Simulation summary

formula & space group & system & functional & result & lab value \\
\hline
K$_2$H$_2$Te & #15 & - & PBEsol & G$_{Hill}$ 5.26 GPa; aggregate Young's modulus Y (VRH) 14.11 GPa; VRH Poisson's ratio 0.343; longitudinal wave velocity of the polycrystalline aggregate 2.885 km s⁻¹; shear sound speed (polycrystalline) 1.410 km s⁻¹ & - \\
NbHfGe$_2$ & #44 & - & PET-OMat-S (machine-learned potential) & G$_{Hill}$ 36.10 GPa; aggregate Young's modulus Y (VRH) 98.49 GPa; VRH Poisson's ratio 0.364; longitudinal wave velocity of the polycrystalline aggregate 4.374 km s⁻¹; shear sound speed (polycrystalline) 2.021 km s⁻¹; θ$_D$ from elastic constants 251.5 K & - \\
tetragonal WBaO$_4$ & - & initialized in the I41/a phase & PBEsol & G$_{Hill}$ 25.12 GPa; aggregate Young's modulus Y (VRH) 66.54 GPa; second-order elastic constant C$_{11}$ 98.10 GPa; second-order elastic constant C$_{12}$ 59.65 GPa; second-order elastic constant C$_{13}$ 44.13 GPa & - \\
ordered In$_{0.2}$Ga$_{0.4}$Al$_{0.4}$P & #44 & - & GFN1-xTB (tight binding) & G$_{Hill}$ 36.01 GPa; aggregate Young's modulus Y (VRH) 92.41 GPa; VRH Poisson's ratio 0.283; H$_V$ (empirical estimate) 5.438 GPa; longitudinal wave velocity of the polycrystalline aggregate 5.907 km s⁻¹; shear sound speed (polycrystalline) 3.250 km s⁻¹ & - \\
CuBaSiGe$_2$ & #107 & - & PET-OMat-S (machine-learned potential) & G$_{Hill}$ 34.59 GPa; aggregate Young's modulus Y (VRH) 88.00 GPa; second-order elastic constant C$_{11}$ 98.86 GPa; second-order elastic constant C$_{12}$ 52.76 GPa; second-order elastic constant C$_{13}$ 44.48 GPa; second-order elastic constant C$_{33}$ 98.34 GPa & - \\
PtHfSi & #186 & - & PET-OMat-S (machine-learned potential) & G$_{Hill}$ 70.67 GPa; aggregate Young's modulus Y (VRH) 185.5 GPa; second-order elastic constant C$_{11}$ 271.2 GPa; second-order elastic constant C$_{12}$ 152.8 GPa; second-order elastic constant C$_{13}$ 110.8 GPa; second-order elastic constant C$_{33}$ 216.0 GPa & - \\
RuNiSrSiGe & #20 & - & PET-OMat-S (machine-learned potential) & G$_{Hill}$ 53.37 GPa; aggregate Young's modulus Y (VRH) 130.2 GPa; highest phonon frequency at q = 0 for the cell used in the calculation 402.3 1/cm; ΔH$_{mix}$ relative to SrNiRuGe$_2$ (I$\bar{4}$m2) and SrNiRuSi$_2$ (I$\bar{4}$m2) -1.752 meV per atom; VRH Poisson's ratio 0.220; longitudinal wave velocity of the polycrystalline aggregate 4.838 km s⁻¹ & - \\
Ta2AuAl & P4/mmm & - & PET-OMat-S (machine-learned potential) & G$_{Hill}$ 67.46 GPa; aggregate Young's modulus Y (VRH) 178.5 GPa; second-order elastic constant C$_{11}$ 297.4 GPa; second-order elastic constant C$_{12}$ 67.36 GPa; second-order elastic constant C$_{13}$ 143.2 GPa; second-order elastic constant C$_{33}$ 210.2 GPa & - \\
GaMn$_3$Hf$_2$ & #166 & - & PET-OMat-S (machine-learned potential) & G$_{Hill}$ 68.00 GPa; aggregate Young's modulus Y (VRH) 177.7 GPa; second-order elastic constant C$_{11}$ 242.8 GPa; second-order elastic constant C$_{12}$ 120.5 GPa; second-order elastic constant C$_{13}$ 96.49 GPa; second-order elastic constant C$_{33}$ 268.7 GPa & - \\
AgNaO & #67 & - & MACE-MPA-0 (machine-learned potential) & G$_{Hill}$ 17.91 GPa; aggregate Young's modulus Y (VRH) 47.26 GPa; VRH Poisson's ratio 0.319; longitudinal wave velocity of the polycrystalline aggregate 3.679 km s⁻¹; shear sound speed (polycrystalline) 1.895 km s⁻¹; θ$_D$ from elastic constants 249.2 K & - \\
ordered Ti$_3$Mo$_{0.5}$W$_{0.5}$Co$_2$ & #139 & - & EAM (force field) & G$_{Hill}$ 53.37 GPa; aggregate Young's modulus Y (VRH) 142.9 GPa; highest phonon frequency at q = 0 for the cell used in the calculation 296.0 1/cm; ΔH$_{mix}$ relative to Ti$_3$WCo$_2$ (P4/mmm) and Ti$_3$MoCo$_2$ (P4/mmm) 0.506 meV per atom; VRH Poisson's ratio 0.339; longitudinal wave velocity of the polycrystalline aggregate 5.458 km s⁻¹ & - \\
RbCl & #194 & - & PBEsol & G$_{Hill}$ 7.93 GPa; aggregate Young's modulus Y (VRH) 20.47 GPa; total energy with respect to the NaCl-type structure 22.52 meV per atom; VRH Poisson's ratio 0.292; longitudinal wave velocity of the polycrystalline aggregate 3.058 km s⁻¹ & RbCl (NaCl structure, Fm-3m): Young's modulus = 19.73 GPa (polycrystal, 298 K, Voigt-Reuss-Hill average of single-crystal constants, from single-crystal elastic constants); RbCl (cubic, Fm-3m): shear modulus = 7.5 GPa (polycrystal, 293 K); RbCl (rock salt, Fm-3m): Poisson's ratio = 0.295 (298 K, Hill average of single-crystal elastic constants, ultrasonic pulse), longitudinal speed of sound = 3.068 km/s (300 K, Hill average of single-crystal elastic constants, resonance) \\
RhIrBaO$_6$ & #149 & - & HSE06 & G$_{Hill}$ 36.46 GPa; aggregate Young's modulus Y (VRH) 97.20 GPa; second-order elastic constant C$_{11}$ 218.6 GPa; second-order elastic constant C$_{12}$ 131.8 GPa; second-order elastic constant C$_{13}$ 47.75 GPa; second-order elastic constant C$_{33}$ 98.29 GPa & - \\
Na4AuIBrCl & P2/m & - & SevenNet-l3i5 (machine-learned potential) & G$_{Hill}$ 8.67 GPa; aggregate Young's modulus Y (VRH) 22.23 GPa; highest phonon frequency at q = 0 for the cell used in the calculation 176.7 1/cm; VRH Poisson's ratio 0.282; longitudinal wave velocity of the polycrystalline aggregate 2.707 km s⁻¹; shear sound speed (polycrystalline) 1.490 km s⁻¹ & - \\
InMg$_2$AgO$_4$ & #121 & - & PBEsol & G$_{Hill}$ 24.78 GPa; aggregate Young's modulus Y (VRH) 69.12 GPa; second-order elastic constant C$_{11}$ 121.8 GPa; second-order elastic constant C$_{12}$ 100.2 GPa; second-order elastic constant C$_{13}$ 101.8 GPa & - \\
Rh3IrAl4 & P4/mmm & - & MACE-MPA-0 (machine-learned potential) & G$_{Hill}$ 105.9 GPa; aggregate Young's modulus Y (VRH) 273.1 GPa; second-order elastic constant C$_{11}$ 335.6 GPa; second-order elastic constant C$_{12}$ 156.5 GPa; second-order elastic constant C$_{13}$ 160.1 GPa; second-order elastic constant C$_{33}$ 323.0 GPa & - \\
SnZnNa$_2$SeS$_3$ & #8 & - & PET-OMat-S (machine-learned potential) & G$_{Hill}$ 8.88 GPa; aggregate Young's modulus Y (VRH) 24.54 GPa; highest phonon frequency at q = 0 for the cell used in the calculation 319.1 1/cm; ΔH$_{mix}$ relative to Na$_2$ZnSnS$_4$ (I$\bar{4}$2m) and Na$_2$ZnSnSe$_4$ (I$\bar{4}$2m) 2.272 meV per atom; VRH Poisson's ratio 0.382; longitudinal wave velocity of the polycrystalline aggregate 3.827 km s⁻¹ & - \\
Sc$_2$Se$_3$ & #62 & - & PBEsol & G$_{Hill}$ 31.79 GPa; aggregate Young's modulus Y (VRH) 83.97 GPa; VRH Poisson's ratio 0.321; longitudinal wave velocity of the polycrystalline aggregate 4.769 km s⁻¹; shear sound speed (polycrystalline) 2.449 km s⁻¹; θ$_D$ from elastic constants 298.5 K & - \\
ZrGeO$_4$ & #119 & - & PBEsol & G$_{Hill}$ 55.09 GPa; aggregate Young's modulus Y (VRH) 150.0 GPa; second-order elastic constant C$_{11}$ 306.9 GPa; second-order elastic constant C$_{12}$ 100.5 GPa; second-order elastic constant C$_{13}$ 136.8 GPa & - \\
AlWNb & #74 & - & PET-OMat-S (machine-learned potential) & G$_{Hill}$ 94.44 GPa; aggregate Young's modulus Y (VRH) 242.5 GPa; VRH Poisson's ratio 0.284; longitudinal wave velocity of the polycrystalline aggregate 5.585 km s⁻¹; shear sound speed (polycrystalline) 3.068 km s⁻¹; θ$_D$ from elastic constants 397.9 K & - \\
chalcopyrite TlCuSe$_2$ & - & - & PBEsol & G$_{Hill}$ 18.87 GPa; aggregate Young's modulus Y (VRH) 50.94 GPa; second-order elastic constant C$_{11}$ 70.45 GPa; second-order elastic constant C$_{12}$ 49.57 GPa; second-order elastic constant C$_{13}$ 49.08 GPa; second-order elastic constant C$_{33}$ 71.60 GPa & - \\
GeSn$_{10}$C & #156 & - & PET-OMat-S (machine-learned potential) & G$_{Hill}$ 18.11 GPa; aggregate Young's modulus Y (VRH) 47.13 GPa; second-order elastic constant C$_{11}$ 61.81 GPa; second-order elastic constant C$_{12}$ 29.60 GPa; second-order elastic constant C$_{13}$ 23.13 GPa; second-order elastic constant C$_{33}$ 81.20 GPa & - \\
Nb2PtAl3 & Cmmm & - & PET-OMat-S (machine-learned potential) & G$_{Hill}$ 66.97 GPa; aggregate Young's modulus Y (VRH) 174.9 GPa; VRH Poisson's ratio 0.306; longitudinal wave velocity of the polycrystalline aggregate 5.499 km s⁻¹; shear sound speed (polycrystalline) 2.908 km s⁻¹; θ$_D$ from elastic constants 383.0 K & - \\
ordered MgSe$_{0.75}$Te$_{0.25}$ & #8 & - & PET-MAD-S 1.6 (machine-learned potential) & G$_{Hill}$ 14.70 GPa; aggregate Young's modulus Y (VRH) 39.70 GPa; VRH Poisson's ratio 0.351; longitudinal wave velocity of the polycrystalline aggregate 4.329 km s⁻¹; shear sound speed (polycrystalline) 2.076 km s⁻¹; θ$_D$ from elastic constants 228.6 K & - \\
In$_4$NiCoY$_2$ & #38 & - & PET-OMat-S (machine-learned potential) & G$_{Hill}$ 31.60 GPa; aggregate Young's modulus Y (VRH) 83.49 GPa; highest phonon frequency at q = 0 for the cell used in the calculation 193.3 1/cm; ΔH$_{mix}$ relative to YNiIn$_2$ (Cmcm) and YCoIn$_2$ (Cmcm) -1.397 meV per atom; VRH Poisson's ratio 0.321; longitudinal wave velocity of the polycrystalline aggregate 4.006 km s⁻¹ & - \\
Nb$_2$SiC & #194 & - & PET-OMAD-S (machine-learned potential) & G$_{Hill}$ 104.5 GPa; aggregate Young's modulus Y (VRH) 266.6 GPa; second-order elastic constant C$_{11}$ 286.6 GPa; second-order elastic constant C$_{12}$ 126.2 GPa; second-order elastic constant C$_{13}$ 163.9 GPa; second-order elastic constant C$_{33}$ 310.9 GPa & - \\
K$_3$TeH & #221 & - & PBEsol & G$_{Hill}$ 12.71 GPa; aggregate Young's modulus Y (VRH) 30.47 GPa; second-order elastic constant C$_{11}$ 36.41 GPa; second-order elastic constant C$_{12}$ 7.11 GPa; second-order elastic constant C$_{44}$ 11.55 GPa & - \\
TiAuGa2 & P4/mmm & - & MACE-MPA-0 (machine-learned potential) & G$_{Hill}$ 49.84 GPa; aggregate Young's modulus Y (VRH) 131.0 GPa; second-order elastic constant C$_{11}$ 166.3 GPa; second-order elastic constant C$_{12}$ 82.73 GPa; second-order elastic constant C$_{13}$ 92.69 GPa; second-order elastic constant C$_{33}$ 192.5 GPa & - \\
Zn$_4$Se$_3$SF$_4$ & #1 & - & PET-MAD-S 1.6+D3(BJ) (machine-learned potential) & G$_{Hill}$ 11.40 GPa; aggregate Young's modulus Y (VRH) 28.42 GPa; highest phonon frequency at q = 0 for the cell used in the calculation 519.1 1/cm; ΔH$_{mix}$ relative to ZnSeF (C2) and ZnSF (C2) 1.154 meV per atom; VRH Poisson's ratio 0.247; longitudinal wave velocity of the polycrystalline aggregate 2.827 km s⁻¹ & - \\
ordered Ta$_{1.5}$Nb$_{0.5}$W$_3$Ni & #71 & - & PET-OMat-S (machine-learned potential) & G$_{Hill}$ 76.08 GPa; aggregate Young's modulus Y (VRH) 205.9 GPa; VRH Poisson's ratio 0.353; longitudinal wave velocity of the polycrystalline aggregate 4.575 km s⁻¹; shear sound speed (polycrystalline) 2.181 km s⁻¹; θ$_D$ from elastic constants 289.5 K & - \\
TiLiKRbOF$_5$ & #44 & - & SevenNet-l3i5 (machine-learned potential) & G$_{Hill}$ 17.07 GPa; aggregate Young's modulus Y (VRH) 45.00 GPa; VRH Poisson's ratio 0.318; longitudinal wave velocity of the polycrystalline aggregate 4.361 km s⁻¹; shear sound speed (polycrystalline) 2.253 km s⁻¹; θ$_D$ from elastic constants 309.1 K & - \\
ZrAg$_2$Cs$_2$S$_3$Se & #1 & - & PBEsol & G$_{Hill}$ 14.99 GPa; aggregate Young's modulus Y (VRH) 37.78 GPa; VRH Poisson's ratio 0.260; longitudinal wave velocity of the polycrystalline aggregate 3.093 km s⁻¹; shear sound speed (polycrystalline) 1.761 km s⁻¹ & - \\